## potassium technetium chloride (KTcCl3) (C2/c, No. 15)
r2SCAN+rVV10 shifted to the HSE06 gap results
absorption threshold for vertical transitions at α = 1 μm⁻¹: 3.35 eV
calculated onset–gap separation (E_onset − E_gap): 0.07 eV
absorption threshold for vertical transitions at α = 10 μm⁻¹: 3.64 eV
optical absorption coefficient for vertical transitions at a wavelength of 589 nm: 0.00 per μm
ideal PCE at 0.5 μm absorber thickness (direct transitions only): 2.0 %

## C16H19BrFeO3 (P21, No. 4)
r2SCAN+rVV10 shifted to the HSE06 gap results
absorption threshold for vertical transitions at α = 1 μm⁻¹: 4.99 eV
calculated onset–gap separation (E_onset − E_gap): 0.02 eV
absorption threshold for vertical transitions at α = 10 μm⁻¹: 6.39 eV
optical absorption coefficient for vertical transitions at a wavelength of 589 nm: 0.00 per μm
ideal PCE at 0.5 μm absorber thickness (direct transitions only): 0.0 %

## CsBiCo2Br8 (R-3)
r2SCAN+U+rVV10 shifted to the HSE06 gap results
absorption threshold for vertical transitions at α = 1 μm⁻¹: 3.48 eV
calculated onset–gap separation (E_onset − E_gap): 0.07 eV
absorption threshold for vertical transitions at α = 10 μm⁻¹: 3.74 eV
optical absorption coefficient for vertical transitions at a wavelength of 589 nm: 0.00 per μm
ideal PCE at 0.5 μm absorber thickness (direct transitions only): 1.3 %

## rubidium potassium neptunium oxide (RbKNpO4) (I4mm, No. 107)
r2SCAN shifted to the HSE06 gap results
absorption threshold for vertical transitions at α = 1 μm⁻¹: 4.41 eV
calculated onset–gap separation (E_onset − E_gap): 0.88 eV
absorption threshold for vertical transitions at α = 10 μm⁻¹: 4.50 eV
optical absorption coefficient for vertical transitions at a wavelength of 589 nm: 0.00 per μm
ideal PCE at 0.5 μm absorber thickness (direct transitions only): 0.0 %

## Rb2Na2TeSe (P4mm)
r2SCAN+rVV10 shifted to the HSE06 gap results
absorption threshold for vertical transitions at α = 1 μm⁻¹: 2.86 eV
calculated onset–gap separation (E_onset − E_gap): 0.08 eV
absorption threshold for vertical transitions at α = 10 μm⁻¹: 3.94 eV
optical absorption coefficient for vertical transitions at a wavelength of 589 nm: 0.00 per μm
ideal PCE at 0.5 μm absorber thickness (direct transitions only): 5.9 %

## sodium promethium thulium selenide (Na3Pm2TmSe6) (C2/m, No. 12)
r2SCAN+rVV10 shifted to the HSE06 gap results
remark: 4f levels left out
absorption threshold for vertical transitions at α = 1 μm⁻¹: 3.42 eV
calculated onset–gap separation (E_onset − E_gap): 0.85 eV
absorption threshold for vertical transitions at α = 10 μm⁻¹: 3.51 eV
optical absorption coefficient for vertical transitions at a wavelength of 589 nm: 0.00 per μm
ideal PCE at 0.5 μm absorber thickness (direct transitions only): 1.4 %

## tin disulfide (Ibam, No. 72)
r2SCAN+rVV10 shifted to the HSE06 gap results
absorption threshold for vertical transitions at α = 1 μm⁻¹: 3.11 eV
calculated onset–gap separation (E_onset − E_gap): 0.08 eV
absorption threshold for vertical transitions at α = 10 μm⁻¹: 3.55 eV
optical absorption coefficient for vertical transitions at a wavelength of 589 nm: 0.00 per μm
ideal PCE at 0.5 μm absorber thickness (direct transitions only): 3.5 %

## potassium uranium vanadium chloride (KUVCl6) (P-31c, No. 163)
r2SCAN+U+rVV10 shifted to the HSE06 gap results
absorption threshold for vertical transitions at α = 1 μm⁻¹: 3.26 eV
calculated onset–gap separation (E_onset − E_gap): 0.01 eV
absorption threshold for vertical transitions at α = 10 μm⁻¹: 3.69 eV
optical absorption coefficient for vertical transitions at a wavelength of 589 nm: 0.00 per μm
ideal PCE at 0.5 μm absorber thickness (direct transitions only): 2.0 %

## monoclinic potassium hexabromostannate
r2SCAN+rVV10 shifted to the HSE06 gap results
absorption threshold for vertical transitions at α = 1 μm⁻¹: 3.06 eV
calculated onset–gap separation (E_onset − E_gap): 0.24 eV
absorption threshold for vertical transitions at α = 10 μm⁻¹: 3.39 eV
optical absorption coefficient for vertical transitions at a wavelength of 589 nm: 0.00 per μm
ideal PCE at 0.5 μm absorber thickness (direct transitions only): 3.8 %

## C15H16N2OS (P21, No. 4)
r2SCAN+rVV10 shifted to the HSE06 gap results
absorption threshold for vertical transitions at α = 1 μm⁻¹: 4.25 eV
calculated onset–gap separation (E_onset − E_gap): 0.01 eV
absorption threshold for vertical transitions at α = 10 μm⁻¹: 4.30 eV
optical absorption coefficient for vertical transitions at a wavelength of 589 nm: 0.00 per μm
ideal PCE at 0.5 μm absorber thickness (direct transitions only): 0.0 %

## Ba6Ca6Mg(CO3)13 (R3)
r2SCAN shifted to the HSE06 gap results
absorption threshold for vertical transitions at α = 1 μm⁻¹: 7.25 eV
calculated onset–gap separation (E_onset − E_gap): 0.58 eV
absorption threshold for vertical transitions at α = 10 μm⁻¹: 8.12 eV
optical absorption coefficient for vertical transitions at a wavelength of 589 nm: 0.00 per μm
ideal PCE at 0.5 μm absorber thickness (direct transitions only): 0.0 %

## C10H24AlNO (P-1, No. 2)
r2SCAN+rVV10 shifted to the HSE06 gap results
absorption threshold for vertical transitions at α = 1 μm⁻¹: 5.73 eV
calculated onset–gap separation (E_onset − E_gap): 0.23 eV
absorption threshold for vertical transitions at α = 10 μm⁻¹: 6.77 eV
optical absorption coefficient for vertical transitions at a wavelength of 589 nm: 0.00 per μm
ideal PCE at 0.5 μm absorber thickness (direct transitions only): 0.0 %